{"compound": "KCe(CO3)2", "space_group": "C2/c", "method": "r²SCAN+U", "density of states effective mass for electrons [m0]": 19, "300 K effective density of conduction-band states N_C [per cm³]": 2.1e+21, "E(next same-spin CB) − E(lowest CB) [eV]": 0.00, "E_CBM(opposite spin) − E_CBM [eV]": 0.75, "density of states effective mass of holes [m0]": 30, "300 K effective density of valence-band states N_V [per cm³]": 4.2e+21}
{"compound": "KAg3Se2", "space_group": "C2/m", "method": "DFT-r2SCAN", "density of states effective mass for electrons [m0]": 0.16, "300 K effective density of conduction-band states N_C [per cm³]": 1.6e+18, "splitting between the lowest and second-lowest conduction bands [eV]": 1.23, "hole effective mass m_h* [m0]": 0.75, "density of states effective mass of holes [m0]": 2.1, "300 K effective density of valence-band states N_V [per cm³]": 7.9e+19}